{"compound": "thallium tantalum selenide (Tl3TaSe4)", "space_group": "I-43m", "method": "SOGGA11", "E_f [eV per atom]": -0.64}
{"compound": "Sr2AsCl", "space_group": "R-3m", "method": "r2SCAN+rVV10", "E_f [eV per atom]": -1.99}
{"compound": "MgCd4S2Te3", "space_group": "R3m", "method": "LAK", "remark": "doubtful: it includes the strain energy of another functional's geometry", "E_f [eV per atom]": -0.78}
{"compound": "Ti2CO", "space_group": "P4/mmm", "method": "HSE06", "E_f [eV per atom]": -1.79}